DFT results

Ge at the Σ5 (001) twist GB in fcc Ir, Γ = 1/0.74 atoms/nm² by GGA-PBEsol (remark: the same calculation in r2SCAN missed its lab check) -> min E_seg vs. substitutional solute in bulk Ir (E_seg < 0: segregation favored) -0.86 eV
Ru at the coincidence-site interface formed by Ir(111) and wurtzite-type AlN(000-1) with N termination, most open Ir site substituted (one solute per 0.77 nm²), 4:3 commensurate cells, misorientation 30°, AlN strains 1% and 1% by r²SCAN (remark: not checked against measurements; an idealized interface, with no sites tried inside the AlN) -> solute segregation energy, referenced to a substitutional site in bulk Ir (negative values favour segregation) 0.30 eV
interfacial Sn in the Ir(111)/Si3N4(0001) coincidence interface (beta polymorph of Si3N4), 1.60 nm² of interface per solute atom, surface cell ratio 25:3, relative rotation 30°, residual Si3N4 strain 3.2% / 3.2% by RPBE (remark: not checked against measurements; an idealized interface, with no sites tried inside the Si3N4) -> min E_seg vs. substitutional solute in bulk Ir (E_seg < 0: segregation favored) -1.50 eV
interfacial Mn in the Ir(111)/Al2O3(0001) coincidence interface (alpha polymorph of Al2O3, Al-terminated), 0.77 nm² of interface per solute atom, surface cell ratio 3:1, relative rotation 30°, residual Al2O3 strain -1.1% / -1.1% by RPBE (remark: not checked against measurements; an idealized interface, with no sites tried inside the Al2O3; the cell's two interfaces act on each other across the thin layer) -> min E_seg vs. substitutional solute in bulk Ir (E_seg < 0: segregation favored) -0.35 eV
Zn at the coincidence heterointerface of Ir(111) on Si-terminated 3C-SiC(111), 0.77 nm² of interface per solute atom, surface cell ratio 4:3, relative rotation 30°, residual SiC strain 1.9% / 1.9% by r²SCAN (remark: not checked against measurements; an idealized interface, with no sites tried inside the SiC) -> min E_seg vs. substitutional solute in bulk Ir (E_seg < 0: segregation favored) -0.50 eV